Simulation summary

## Pm4HgS2 (Cmcm)
r2SCAN+rVV10 results
remark: 4f moments left out; the magnetic order is undecided
largest atomic moment: 0.08 μB
magnetisation: 0.05 T
size of the spin polarisation at Fermi level: 3 %

## Cs2Cd2S3 (No. 12)
r2SCAN's bands fitted to HSE06's (with spin-orbit coupling) results
band gap of the bands used, in HSE06 with spin-orbit coupling: 2.46 eV